Computed values

Q: What does transition-state theory on r2SCAN+rVV10 with PBEsol's prefactor give for Pb/Hf(0001) (single adatom) (remark: this method missed its lab check on barriers; the slab's magnetism may be an artefact; only a scale, as the barrier is under 3 kT)?
A: The per-path rate constant for hopping in the lowest-barrier direction at 400 °C is 7.3e+10 s⁻¹.

Q: What does RPBE ΔSCF on r2SCAN+rVV10 geometries give for a C atom (in C4O4W; bonded to O and W; one of 2 alike) of the adsorbed product of the step W(CO)5* → W(CO)4* + CO* (earlier: W(CO)6 dissociates at its bond to CO) on bare Cu(111) slab (coverage 1.14 × 10¹⁴ cm⁻²) (remark: its lab check passed, but had no case like this; the product may have lower forms)?
A: The E$_{B}$(C 1s) (E$_{F}$ = 0, calibrated to one experimental line) is 285.33 eV.

Task: estimate the rev-vdW-DF2 result for N$_{2}$* → 2 N* on NH-precovered Ru(10$\bar{1}$5) (8.9 NH/nm²) (supercell area of 1.35 nm²) (remark: the barrier may be too high, as the path starts above the reactants' lowest state).
Answer: N···N distance in the TS, breaking bond 1.82 Å, absolute value of the transition-state imaginary frequency, frozen slab 407 cm-1, total net Bader charge of the adsorbed species in the TS geometry -1.33 e and zero-point energy correction to the forward activation energy -0.05 eV

Q: What does PBEsol on HSE06 geometries give for the Be–vacancy pair (Be$_\text{C}$–Va$_\text{C}$) in C in Fd$\bar{3}$m (charge -1, spin 1/2, about Cs symmetry, nucleus: C with 3 C at 1.50 to 1.53 Å and 1 Be at 1.81 Å, 2.97 Å from the atom with the most spin, mean of 2 alike)?
A: The carbon-13 contact hyperfine coupling is 7.08 MHz, the dipolar part of the ¹³C hyperfine interaction, (A∥ − A$_{iso}$)/2 is 1.62 MHz and the net unpaired spin inside the atomic Voronoi polyhedron is 0.011 electrons.

Q: What does HSE06 on r2SCAN geometries give for an O atom (bonded to 2 Ga and 1 Zn at 1.83 to 1.97 Å) in amorphous oxide of Ga and Zn in the atomic ratio 1:1 (pristine, quenched model 5) (remark: such values missed their lab check; a learned potential made the glass)?
A: The ¹⁷O quadrupolar coupling constant C_Q is 5.52 MHz.

Task: estimate the rev-vdW-DF2 on r2SCAN+rVV10 geometries result for the reaction B-C + CH3OH → B-OCH3 + H-C of one molecule with one B-C bond in amorphous SiBCN with 8% H (modelled as Si28B24N54C8H10) (at one 1.53 Å bond picked for a low transition state, with the attacked B bonded to 2 N and 1 C, and the leaving C to 2 B and 2 Si at angles of 86°, 113° and 129° to the bond) (remark: barely checked against measurements; the glass is a bond-switching model; this glass's gap and easiest reactions may be those of defects; probably about 0.2 eV too low, to judge by coupled cluster on molecules).
Answer: E$_{TS}$ (vs. free gas + empty glass) 1.03 eV and activation energy relative to the molecule's lowest-energy state next to the bond 1.43 eV

Task: estimate the PBEsol result for the band of the bend of NH bonded to Ru and Si (mixed with the bend of CH bonded to two C and Ru; the higher in wavenumber of 2 such; one mode per cell) at the reacting site after the step N-H* + RuCp2 → N-Ru(C5H5)* + CpH on β-Si$_{3}$N$_{4}$(0001) covered with NH$_{2}$ (6.0 nm⁻²) and NH (6.0 nm⁻²) (1.5 nm² surface cell) (remark: such values missed their lab check in r2SCAN+rVV10; the product may have lower forms).
Answer: harmonic frequency ω 996 cm-1

Q: What does binary-encounter-Bethe (BEB) theory on G0W0 levels//ωB97X-D3(BJ) give for gaseous Zn(vinyl)2 (name: divinylzinc) (remark: not checked against measurements)?
A: The electron energy at the peak of the ionisation cross section is 77 eV.

Task: estimate the PBEsol on r2SCAN geometries result for Ga on Ru's site in amorphous Ru72B28 (mean over sites) (remark: not checked against measurements; a learned potential made the glass).
Answer: E$_{f}$ of the substitutional defect relative to bulk Ga and bulk Ru -0.38 eV

Q: What does HSE06 give for a S dopant on an As site in Al$_{2}$SbAs in P$\bar{4}$m2 (ordered alloy) (remark: a further charge may be stable; this method missed its lab check)?
A: The maximum stable charge state is 1 e and the lowest stable charge state is 0.00 e.

Task: estimate the HSE06 on r2SCAN geometries result for an O atom (bonded to 3 Ga; 2.67 Å from the defect) at an O vacancy holding two H (charge 0; as two H on metals; the missing O was bonded to 3 Ga; nearest metals Ga at 1.9 Å, Ga at 2.0 Å, Ga at 2.1 Å, Ga at 3.7 Å and Ga at 3.9 Å) in amorphous In-Ga oxide (In:Ga = 1:5) (remark: such values missed their lab check; a learned potential made the glass).
Answer: ¹⁷O quadrupolar coupling constant C_Q 5.79 MHz

Task: estimate the HSE06 ΔSCF on r2SCAN geometries result for the Sc–vacancy complex (Sc$_\text{Al}$–Va$_\text{Al}$) in wurtzite AlN in P6$_{3}$mc (charge -3, atom: Sc with 5 N at 1.94 to 2.65 Å, part of the defect) (remark: such values missed their lab check, which had only other elements).
Answer: Sc 2p core-level binding energy shift relative to substitutional Sc on the Al site in charge state 0 -1.65 eV

Q: What does r2SCAN molecular dynamics give for one impact of a neutral 25 eV Ne atom on initially bare Si(100), with buckled dimers (p(2×2)), after adding 13.5 F per nm² (incident along the normal, on a line that passes 0.72 Å from F 1.0 Å above the top and 1.81 Å from Si 0.2 Å below the top, slab at 0 K, depths below the host's highest atom, negative above it) (remark: one trajectory, not a mean)?
A: The ΔPE at 188.3 fs is 10.99 eV and the ΔPE at 482.3 fs is 6.62 eV.

Q: What does r2SCAN-D4/SMD//B3LYP-D4 give for H$_{3}$PO$_{4}$(aq) + Ti(OH)(OSiH$_{3}$)$_{3}$(aq) → Ti(OH)(OSiH$_{3}$)$_{2}$(OP(O)(OH)$_{2}$)(aq) + SiH$_{3}$(OH)(aq) (in pure water, 1 M undissociated molecules, continuum solvation only) (remark: checked against only a few measurements)?
A: The change in Gibbs energy on reaction at 25 °C is 8.1 kJ/mol.

Task: estimate the r²SCAN result for a Zn atom (bonded to 4 O at 1.87 to 2.29 Å) in amorphous In-Ga-Zn oxide (In:Ga:Zn = 1:3:6) (defect-free, quenched sample 5) (remark: such values missed their lab check; a learned potential made the glass).
Answer: ⁶⁷Zn NQCC (C_Q) 36.1 MHz and η$_{Q}$ 0.62

Q: What does r²SCAN give for CoAl in Pm$\bar{3}$m (relaxed [111] tensile loading at a fixed hydrostatic pressure of 8 GPa, with the pressurized crystal as the stress and strain reference) (remark: run without spin, though a magnetic state lies lower at the highest stress)?
A: The shortest Co–Al bond length at peak stress among bonds present in the unstrained crystal is 2.39 Å, the largest separation of initially neighbouring cobalt and aluminum atoms at the highest stress reached is 3.08 Å, the shortest interatomic distance d(Co–Co) at the highest stress for pairs that were neighbours before straining is 2.97 Å, the maximum Co-Co distance at maximum stress among pairs that are neighbors at zero strain is 2.97 Å, the shortest interatomic distance d(Al–Al) at the highest stress for pairs that were neighbours before straining is 2.97 Å and the maximum Al-Al distance at maximum stress among pairs that are neighbors at zero strain is 2.97 Å.

Task: estimate the PBE0-D3(BJ) on r2SCAN+rVV10 geometries result for the reaction Ti-O + HF → Ti-F + H-O of one molecule with one Ti-O bond in glassy SrTiO$_{3}$ (at one 1.84 Å bond picked for a low product, with the attacked Ti bonded to 5 O, and the leaving O to 1 Ti and 4 Sr at angles of 89°, 95°, 105° and 159° to the bond) (remark: a learned potential made the glass).
Answer: calculated band gap E$_{g}$ at Γ of the pristine host (no molecule present) 5.65 eV

Q: What does r2SCAN ΔSCF on r2SCAN+rVV10 geometries give for a Br atom (bonded to 2 Hf of the surface) of reacted Br2 (split into Br (on Hf) and Br (on O)) on clean ($\bar{1}$11)-oriented monoclinic HfO$_{2}$ surface (coverage 0.76 × 10¹⁴ cm⁻²) (remark: its lab check passed, but had no case like this; other products may be lower)?
A: The Br 3d5/2 core-level binding energy (CLBE, from the surface's pre-adsorption vacuum level, aligned to one measured peak) is 73.70 eV.

Q: What does r2SCAN+rVV10 give for the band of the C-C stretch of CH3 bonded to C (the lower in wavenumber of 2 such; 2 modes per cell) at the reacting site after the step O-SiMe3* + [AlMe2(OiPr)]2 → O-Al2Me3(OiPr)2* + SiMe4 (earlier: SiMe3(NMe2) binds at O-H and loses NMe2 as HNMe2) on Q³ α-cristobalite SiO$_{2}$(101) surface (4.9 SiOH nm⁻²) (1.6 nm² surface cell) (remark: the product may have lower forms)?
A: The mean length of the bonds involved in the stretch is 1.514 Å, the k$_{∥}$ (Cartesian, interatomic, along the bond) is 19.0 eV/Å² and the participation of the named motion in the band is 63 %.

Q: What does r²SCAN give for the F–H complex (F$_\text{O}$–H$_\text{i}$) in romarchite (SnO) (charge 0, C2 but nearly C2v symmetry, atom: the defect's H, with 2 Sn and 1 F as neighbours)?
A: The largest eigenvalue of the on-site force-constant matrix (all other atoms held fixed) is 7.45 eV/Å², the on-site force constant along the intermediate principal axis (all other atoms fixed) is 2.29 eV/Å², the smallest eigenvalue of the on-site force-constant matrix with all other atoms held fixed is 1.40 eV/Å² and the E$_{ZP}$(H) − E$_{ZP}$(D) in the harmonic approximation is 51 meV.

Task: estimate the r²SCAN result for an In atom (bonded to 6 O at 2.04 to 2.53 Å) in amorphous In-Ga-Zn oxide (In:Ga:Zn = 3:1:1) (defect-free, quenched sample 7) (remark: such values missed their lab check, which had only other elements; a learned potential made the glass).
Answer: C_Q(¹¹⁵In) -345 MHz and η$_{Q}$ 0.79

Task: estimate the r2SCAN on r2SCAN+rVV10 geometries result for the adsorbed product of the step Ti(NMe2)4 → Ti(NMe2)3* + NMe2* on bare Pd(111) (coverage 0.95 per nm²) (remark: the product may have lower forms).
Answer: electron work function (EWF) with adsorbate 3.34 eV

Q: What does HSE06 give for the Be–Ca complex (Be$_\text{Ga}$–Ca$_\text{Ga}$) in wurtzite GaN (spin-1/2 center with charge -1 and roughly C1 symmetry)?
A: The sum of Be atomic spin populations is -0.01 electrons, the sum of Ca atomic spin populations is 0.05 electrons, the sum of Ga atomic spin populations is -0.01 electrons and the sum of N atomic spin populations is 0.97 electrons.

Q: What does LDA on r2SCAN+rVV10 geometries give for a t-ZrO$_{2}$ (101) slab in vacuum (P42/nmc, 6 cation layers) (orientation indexed to a 3.6 × 3.6 × 5.2 Å cell, clean slab, 1 substitutional Ce at Zr sites in each 45 Å² lateral cell, dopants in cation layer 1 from the surface) (remark: the same calculation in r2SCAN+rVV10 missed its lab check)?
A: The energy change on moving Ce from the film's middle to the site, negative if favorable is -0.972 eV per Ce.

Q: What does r²SCAN give for an Os dopant on an Al site in IrAl in Pm$\bar{3}$m?
A: The QTAIM atomic charge q(Os) is -0.20 e, the atomic magnetic moment of osmium is 0 μB, the defect relaxation volume is 4.3 Å³, the shortest Os-Ir interatomic distance is 2.65 Å and the shortest Os-Al interatomic distance is 2.94 Å.

Q: What does HSE06 give for an added Zn atom (bonded to 4 O at 1.92 to 2.11 Å; 2.1 Å into the amorphous Al2O3 from the interface) at Zn on Al's site (charge -1; 2.1 Å into the amorphous Al2O3 from the interface) in a stack of Al$_{2}$O$_{3}$ on InGaZn$_{4}$O$_{7}$ (both amorphous) (remark: one small model of the interface)?
A: The ground-state intrinsic atomic orbital charge q$_{IAO}$ of Zn is 1.54 e.

Q: What does HSE06 on r2SCAN geometries give for an O atom (bonded to 4 In; 3.79 Å from the defect) at two interstitial H from a split H2 (charge 0; as one H on metal and a hydroxyl; the metals nearest to either H are In at 1.7 Å, In at 2.7 Å, In at 2.8 Å, In at 2.9 Å and In at 3.2 Å) in amorphous In2O3 (remark: such values missed their lab check; a learned potential made the glass; includes a lasting rearrangement of the glass; the sign means little, as η is near 1)?
A: The ¹⁷O quadrupolar coupling constant C_Q is -2.56 MHz.

Task: estimate the r²SCAN result for an O atom (neighbours Ga at 2.04 Å (which has 5 O), In at 2.14 Å (5 O), In at 2.26 Å (6 O), In at 2.26 Å (5 O); 2.24 Å from the defect) at an O vacancy (charge +2; the missing O was bonded to 3 In and 1 Ga; nearest metals In at 2.3 Å, In at 2.3 Å, Ga at 2.5 Å, In at 2.9 Å and Ga at 3.6 Å) in amorphous oxide of In and Ga in the atomic ratio 1:2 (remark: not checked against measurements; a learned potential made the glass; includes a lasting rearrangement of the glass; without the cell's charged background, about 0.2 eV higher per unit of positive charge; with the core hole its sign may differ).
Answer: initial-state chemical shift of the O 1s binding energy from its mean in the defect-free film 0.88 eV and ΔE$_{B}$(O 1s, initial state) with respect to the same site in the defect-free cell 0.83 eV

Q: What does r²SCAN give for a Zn atom (bonded to 4 O; to 5 O without the defect; 2.59 Å from the defect) at an O vacancy with one H 2.6 Å away (charge -1; as H on metal; the missing O was bonded to 2 In and 2 Zn; the metals nearest to the vacant site are In at 1.6 Å, In at 1.9 Å, Zn at 2.6 Å, Zn at 2.7 Å and Zn at 2.9 Å) in amorphous In-Ga-Zn-O (In:Ga:Zn = 5:1:6) (remark: not checked against measurements; a learned potential made the glass; it may ionize in a larger cell; metals trap two of the electrons, and in HSE06 such forms are almost never as stable as charge +1; without the cell's charged background, about 0.2 eV higher per unit of positive charge; with the core hole its sign may differ)?
A: The initial-state chemical shift of the Zn 1s binding energy from its mean in the defect-free film is 0.02 eV and the ΔE$_{B}$(Zn 1s, initial state) with respect to the same site in the defect-free cell is 0.39 eV.

Task: estimate the ωB97M-V/SMD//B3LYP-D4 result for the second transition state in the aqueous cleavage of the Si-O bond of Si(CF3)(OH)2-OSiH3 (a cluster model of a low-k film or a silane's monolayer) by HF with H3O⁺ (3 further explicit waters, etchant at 1 mol/L, its parts already together, associative path; at this point: H transfer).
Answer: bond order (Wiberg) of the Si–O linkage to the departing fragment 0.45, IAO charge on the central Si atom 1.79 e and IAO partial charge of the leaving oxygen atom -0.91 e

Q: What does r²SCAN give for an In interstitial defect in Ni$_{2}$Si in Pnma (remark: not checked against measurements; it pushes an atom of Si off its site)?
A: The solution energy of In relative to bulk In is 5.06 eV.

Q: What does HSE06//r2SCAN+rVV10 give for the initially bare amorphous InGaZnO$_{4}$ surface at an adsorbed HCl coverage of 7.7 nm⁻² (1.16 nm² supercell) (remark: a rebuilt layer, which a real surface needn't reach; one patch of a glass that a learned potential made)?
A: The modification-induced vacuum level shift, measured against the potential deep inside the slab is 0.46 eV.